crystal	case	method	remark	electronic reaction energy [eV]	reaction free energy with each gas at 1 bar (200 °C) [eV]	reaction free energy with each gas at 1 bar (300 °C) [eV]	reaction free energy with each gas at 1 bar (400 °C) [eV]
reaction Ni(acac)2(g) + 2 SiH4(g) → NiSi2(s) + 2 CH2CCHCCH(g) + 3 H2(g) + 4 H2O(g)	acac: acetylacetonate	RPBE//rev-vdW-DF2	this method missed its lab check, putting depositions too far uphill	5.48	0.67	-0.26	-1.19
reaction Co(acac)2(g) + CH3CH(CH3)OH(g) → Co(s) + CH3C(CH3)O(g) + 4 C2H4(g) + 2 CO2(g)	acac: acetylacetonate	rev-vdW-DF2	this method missed its lab check, putting depositions too far uphill	2.74	-1.46	-2.25	-3.03
reaction Rh(acac)(cod)(g) + 67/6 O3(g) → Rh(s) + 13 CO2(g) + 19/2 H2O(g)	acac: acetylacetonate, cod: 1,5-cyclooctadiene	r2SCAN+rVV10//rev-vdW-DF2	this method missed its lab check, putting depositions too far uphill	-88.31	-95.07	-96.55	-98.01
the reaction Ni(Me-amd)2(g) + 2 Al(CH3)3(g) → NiAl(s) + Al(Me-amd)(CH3)2(g) + CH3NC(CH3)NCH2(g) + 1/2 H2(g) + 4 CH3(g)	Me-amd: N,N'-dimethylacetamidinate	optB88-vdW//rev-vdW-DF2	this method missed its lab check, putting depositions too far uphill	4.80	2.12	1.66	1.20
deposition of Ti5Si3(s) from 5 Ti(CH3CH(CH3)O)4(g) and 6 Si2Cl6(g) with release of 9 SiCl4(g), 20 CH3C(CH3)O(g) and 10 H2(g)	-	optB88-vdW//rev-vdW-DF2	this method missed its lab check, putting depositions too far uphill	31.10	7.21	3.01	-1.17
reaction W((CH3)3CN)2(N(CH3)2)2(g) + 3 SiH2I2(g) → WSi2(s) + 2 CH3C(CH2)CH3(g) + 2 CH3NCH2(g) + SiI2(g) + 2 NH3(g) + 4 HI(g)	-	RPBE//rev-vdW-DF2	this method missed its lab check, putting depositions too far uphill	4.11	-1.14	-2.15	-3.15
reaction 1/3 Ru3(CO)12(g) + Al(CH3)3(g) → RuAl(s) + 3/2 C2H6(g) + 4 CO(g)	-	optB88-vdW//rev-vdW-DF2	this method missed its lab check, putting depositions too far uphill	1.13	-1.49	-2.01	-2.52
the reaction Ir(CH2CHCH2)(CO)3(g) + 3 O2(g) → Ir(s) + 3 CO2(g) + 3 CO(g) + 5/2 H2(g)	-	optB88-vdW//rev-vdW-DF2	this method missed its lab check, putting depositions too far uphill	-10.18	-13.32	-13.86	-14.41
reaction 1/2 [Cu(iPr-amd)]2(g) + 1/2 Al(C2H5)3(g) → Cu(s) + 1/2 Al(iPr-amd)(C2H5)2(g) + 1/2 HiPr-amd(g) + 1/2 C2H4(g)	HiPr-amd: N,N'-diisopropylacetamidine, iPr-amd: N,N'-diisopropylacetamidinate	RPBE//rev-vdW-DF2	this method missed its lab check, putting depositions too far uphill	-0.96	-1.38	-1.47	-1.55
the reaction [Al(N(CH3)2)3]2(g) + 1/2 [RhCl(CO)2]2(g) → RhAl(s) + Al(N(CH3)2)2Cl(g) + 4 CH3NCH2(g) + 2 CO(g) + 2 H2(g)	-	r2SCAN+rVV10//rev-vdW-DF2	this method missed its lab check, putting depositions too far uphill	6.77	0.30	-0.86	-2.02
the reaction Co(iPr-amd)2(g) + 4 SiH2Cl2(g) → CoSi2(s) + 2 SiHCl3(g) + 4 CH3CCH(g) + 2 CH3CN(g) + 8 H2(g) + N2(g) + 2 HCl(g)	iPr-amd: N,N'-diisopropylacetamidinate	rev-vdW-DF2	this method missed its lab check, putting depositions too far uphill	12.30	0.70	-1.29	-3.30
the reaction 11/8 Mo5Si3(s) + MoO2Br2(g) → 21/8 Mo3Si(s) + SiO2(s) + 1/2 SiBr4(g)	-	r2SCAN+rVV10//rev-vdW-DF2	this method missed its lab check, putting depositions too far uphill	-4.26	-3.50	-3.36	-3.22